rev-vdW-DF2 predicts that Li2PdBr6 in R-3 has a mass density of 4.501 g cm⁻³, a mean nearest-neighbour distance of 2.544 Å, an a-axis length of 6.532 Å, a c lattice constant of 17.96 Å and a mean distance between the lithium site and the 6 closest atoms of 2.685 Å.